The neutral S vacancy (site 5 of 5) in ordered ZnS₀.₆₂₅Se₀.₁₂₅Te₀.₂₅ (P3m1) (64-atom cell) was studied in PBEsol+D3(BJ), where its calculated gap between filled and empty levels equals 0.115 eV.
A Cd-on-Y substitution in BiY₂O₂ (I4/mmm) (10% Cd) was studied in BEEF-vdW, where its density of states within about 0.4 eV of the Fermi level equals 0.151 states/eV per atom.
Within PBEsol, the (10-10) surface of Y2Ir3Ga (P63/mmc) (14.2 Å film) is found to have a density of states within about 0.2 eV of the Fermi level of 0.647 states/eV per atom.
Within GAM, a Pb-on-Tl substitution in TlSr₂SbO₆ (R3̄) (1 in 4) is found to have a substitution energy of -0.5 eV.
Sr2TaO4 (I4/mmm) was studied in PBEsol, where its elastic constant C33 equals 255.2 GPa, its elastic constant C44 equals 52.01 GPa, its Poisson's ratio (Hill average) equals 0.303, its longitudinal speed of sound in a polycrystal equals 5.782 km/s, its transverse speed of sound in a polycrystal equals 3.074 km/s and its elastic Debye temperature equals 420.9 K.
An I-on-Se substitution (site 3 of 6) in Pt₄HfS₄Se₆ (Cm) (1 in 12) was studied in r²SCAN+D3(BJ), where its lattice constant a equals 31.08 Å, its lattice constant b equals 3.648 Å, its lattice constant c equals 5.817 Å, its mean distance from the doped site to its 3 nearest neighbours equals 2.846 Å and its change in volume per atom equals 1.930 %.
The (010) surface plane of Sn₅CdSe₆ (C2/m) (6.3 Å film) was studied in HISS (remark: doubtful), where its work function equals 4.4 eV.
In3GaAlSb5 (Imm2) was studied in r2SCAN, where its electron effective mass equals 0.03 electron masses.
Within PBEsol, Cd5HgSe5Te (Cm) is found to have a calculated gap between filled and empty levels of 0.052 eV.
Sn₂Ti₆ZrSi₂ (R3m) was studied in LDA (remark: doubtful: it includes the strain energy of another functional's geometry), where its formation energy equals -0.5 eV per atom.
A neutral Pd vacancy (site 5 of 5) in YTi3Pd12 (P4/mmm) (32-atom cell, from the pure elements) was studied in PBEsol, where its formation energy equals 2.3 eV.
Within mBEEF, the (101̄0) surface plane of In₂ZnMg₆ (P6̄2m) (21.0 Å film) (remark: doubtful: it includes the strain energy of another functional's geometry) is found to have a surface energy of 0.7 J/m².
Within PET-OMat-S (machine-learned potential), MoTi₄HfN₆ (C2/m) is found to have a volume of 10 Å³ per atom.
A neutral Hf vacancy (site 3 of 3) in Hf3TaNb3C7 (Cm) (42-atom cell) was studied in PBEsol, where its density of states within about 0.4 eV of the Fermi level equals 0.267 states/eV per atom.
Within r2SCAN, a neutral Ni antisite on the In site in BiIn₂Ni₈ (P4/mmm) (44-atom cell) is found to have a density of states within about 0.4 eV of the Fermi level of 0.788 states/eV per atom, a spin polarisation near the Fermi level of -35.70 %, a net spin moment of the cell of 7.246 μB and a largest spin moment on one atom of 0.909 μB.
The (112̄0) surface plane of ordered Cd₀.₈Zn₀.₂S (R3m) (8.1 Å film) was studied in r2SCAN, where its electron affinity equals 4.1 eV.
Within r2SCAN, MoNb₂Ge₆ (C222) is found to have a density of states within about 0.2 eV of the Fermi level of 0.308 states/eV per atom.
Within HSE06, Pt₅Co₃Fe₂ (P4/mmm) is found to have a calculated band gap of 0.0 eV.
An Al-on-Zn substitution in ZnCuPdLa (R3m) (1 in 8) was studied in HSE06, where its density of states within about 0.4 eV of the Fermi level equals 0.497 states/eV per atom.
Al₄FeSc₂Ge₂ (I4/mmm) was studied in rev-vdW-DF2, where its density of states within about 0.2 eV of the Fermi level equals 0.457 states/eV per atom.
A neutral Ga-on-Sb antisite in Ga3AlP3Sb (Pmm2) (32-atom cell, from the pure elements) was studied in r²SCAN+D4 (remark: doubtful), where its formation energy equals 0.8 eV.
Within HISS, Mo₁₃Nb₂Ta (P4/mmm) (remark: doubtful) is found to have a density of states within about 0.4 eV of the Fermi level of 0.336 states/eV per atom.
A vanadium-on-Nb substitution in NbBaO₃ (P6₃/mmc) (1 in 8) was studied in r2SCAN, where its substitution energy equals -0.4 eV.
The (101) surface plane of AuPd₅Mg₄ (P4/mmm) (12.6 Å film) was studied in SG4 (remark: doubtful: it includes the strain energy of another functional's geometry), where its surface energy equals 1.6 J/m².
A (010)-oriented film of ZrAuInTe₃ (about 8 Å thick (on the ordered crystal's own axes)) was studied in HSE06 (remark: doubtful), where its calculated smallest direct gap equals 0.220 eV.
Within HSE06, ordered Ga₀.₇₅Al₀.₂₅As (P3m1) is found to have a calculated widest gap near the Fermi level of 1.484 eV and a calculated gap between filled and empty levels of 1.484 eV. When Ga0.75Al0.25As (alloy, F-43m) is measured, the band gap is 1.81 eV (film, 300 K, direct, reflectivity).
Within TASK, the (001) surface plane of ZrGd₂O₅ (Cmcm) (16.3 Å film) is found to have a largest spin moment on one atom of 6.747 μB.
Within TPSS, In substituting for Ge (next to 3 Ir and 6 Mg) in MgIrGe (P-62m) (1 in 9) (remark: doubtful: it includes the strain energy of another functional's geometry) is found to have a substitution energy of 1.2 eV.
The neutral Cs vacancy in Zn₂CsBO₃Cl₂ (R32) (36-atom cell) was studied in PBEsol (remark: doubtful: the moment doesn't fit the electron count, so bands are partly filled on this k-mesh), where its net spin moment of the cell equals 0.555 μB and its largest spin moment on one atom equals 0.029 μB.
Within PBEsol, the (100) surface of Ca2CuFeO3S (P4/nmm) (9.4 Å film) is found to have a work function of 3.7 eV.
Within optB88-vdW, the (112̄0) surface plane of Mo₃TaC₂N₂ (P6̄m2) (4.3 Å film) (remark: doubtful: it includes the strain energy of another functional's geometry) is found to have a surface energy of 3.2 J/m².
Within SevenNet-l3i5 (machine-learned potential), a Li-on-Pd substitution (next to 4 Mo and 8 Pd) in Pd₆MoMg (P4/mmm) (1 in 24) is found to have a substitution energy of -0.2 eV.